Simulation summary

Silver-site strontium in Ag2 Ge1 S1 Te2 (space group Cmc21, #36) was studied in r2SCAN+rVV10 with HSE06 band edges, where its (1+/0) thermodynamic transition level above the valence band edge equals 0.45 eV, its (1+/0) thermodynamic transition level below the conduction band edge equals 0.23 eV, its (0/1−) thermodynamic transition level above the valence band edge equals 0.46 eV and its (0/1−) thermodynamic transition level below the conduction band edge equals 0.22 eV.